{"formula": "missing O atom with 2 H atoms added, near the boundary of amorphous Al2O3 on amorphous SiO2", "case": "2.1 Å into the amorphous Al2O3 from interface 1", "xc": "r2SCAN", "remark": "one site in one model; the same calculation in HSE06 missed its lab check", "defect level (+2/0) above E_V of a-Al2O3 [eV]": 2.27}